Computed values

an isolated slab with 8 metal-atom layers built from bulk ferroelectric Pca21 HfO2 in the (001) orientation (polar axis ∥ c, adsorbate-free, P+ and P− faces refer to the as-cut slab) was studied in r2SCAN+rVV10 (remark: this method missed its lab check; the film left that phase as it relaxed, and what it became depends on the search), where its deviation of the cation interplanar spacing d_1,2 from its bulk value (planes indexed from the surface with positive polarization charge) equals 4.5 %, its deviation of the cation interplanar spacing d_2,3 from its bulk value (planes indexed from the surface with positive polarization charge) equals 3.8 %, its deviation of the cation interplanar spacing d_3,4 from its bulk value (planes indexed from the surface with positive polarization charge) equals 3.3 %, its deviation of the cation interplanar spacing d_4,5 from its bulk value (planes indexed from the surface with positive polarization charge) equals 3.1 %, its deviation of the cation interplanar spacing d_5,6 from its bulk value (planes indexed from the surface with positive polarization charge) equals 3.3 % and its deviation of the cation interplanar spacing d_6,7 from its bulk value (planes indexed from the surface with positive polarization charge) equals 3.8 %.